Calculated properties

compound  symmetry  system  functional  remark  result
silicon-doped HfO2 in the polar Pca2_1 phase, Si on 6.25% of cation sites  -  (111) film, biaxial strain ε = -1%, one quasi-random cation arrangement in a Hf30Si2O64 cell  r2SCAN+rVV10  not checked against measurements  a-axis lattice parameter 5.257 Å; unit-cell edge b 4.972 Å; c-axis lattice parameter 5.011 Å
wz-AlN:Mg,Zr with 8.33% Mg and 8.33% Zr as percentages of all cation sites  -  (0001) film, biaxial strain ε = +3%, one quasi-random cation arrangement in an Al40Mg4Zr4N48 cell  r2SCAN  not checked against measurements  a-axis lattice parameter 3.273 Å; c-axis lattice parameter 4.887 Å
In-substituted GaN in the layered hexagonal phase, kept flat, with In at 33.3% cation-site occupancy  -  epitaxial constraint: wurtzite-phase (0001), biaxial strain -2%, single quasirandom configuration, Ga32In16N48  PBEsol  not checked against measurements  a-axis lattice parameter 3.233 Å; c-axis lattice parameter 5.823 Å
orthorhombic Cs2Cu5Se4  Cmcm, no. 63  axes a < c < b  r2SCAN  -  a-axis length 3.983 Å; unit-cell edge length b 19.589 Å; c-axis lattice parameter 13.202 Å